Calculated properties

PET-OMat-S (machine-learned potential) predicts that the (110) face of YLuN2 (space group P4/mmm, no. 123) (9.5 Å slab) has a surface energy per unit area of 1.08 J/m². DFT-PBEsol predicts that the (110) face of cadmium oxide (space group Fm-3m, no. 225) (8.3 Å slab) has an E_vac − EF of 4.95 eV. PW91 gives the (010) face of cementite-type Pd3P (3.7 Å slab) an E_vac − EF of 4.63 eV. PET-OMat-S+D3(BJ) (machine-learned potential) predicts that the point defect Sb(Se) (next to 3 Mo) in WMo2S3Se3 (space group Cm, no. 8) (substitution level 1/9) has a ΔE_sub of 1.45 eV. Measurements on bulk PbF2 (CaF2 type, Fm-3m) find a band gap of 5.0 eV (approximate). HSE06@PBE predicts that the (111) face of lead fluoride (space group Fm-3m, no. 225) (13.6 Å slab) has a computed VBM–CBM gap of 5.59 eV. DFT-PBE predicts that the (111) face of VIr3 (space group Pm-3m, no. 221) (11.0 Å slab) has an E_vac − EF of 5.13 eV. Experimentally, GeO2 (P3221) has a formation enthalpy of -132.6 kcal/mol (hexagonal). SevenNet-l3i5 (machine-learned potential) predicts that alpha-quartz GeO2 (space group P3221) has a ΔHf of -1.61 eV/atom. DFT (LDA) gives a two-dimensional structure of 3R-niobium disulfide (3 monolayers) (remark: doubtful: the result may have an error that comes from the set-up or the analysis) an E_vac − EF of 6.38 eV. DFT-PBEsol predicts that the point defect S(N) (site 1 of 4) in Mg2GeSiN4 (space group Pc, no. 7) (12.5% S-doped) (remark: doubtful: the moment doesn't fit the electron count, so bands are partly filled on this k-mesh) has a net spin magnetic moment per cell of 0.860 μ_B and a largest atomic spin magnetic moment of 0.101 μ_B. revPBE predicts that the point defect Cu(i)⁰ in Ga5AlP6 (space group P1, no. 1) (24-atom simulation cell) has a computed widest gap in the density of states around EF of 0.742 eV and a computed ε(lowest unoccupied) − ε(highest occupied) of 0.000 eV. PET-MAD-S 1.6+D3(BJ) (machine-learned potential) gives Ge2HfSi3N8 (space group Pm) a volume per atom of 11.9 Å³ per atom. PET-OMat-S (machine-learned potential) gives Zr3MoC4 (space group C2/m, no. 12) a bulk modulus of 241 GPa.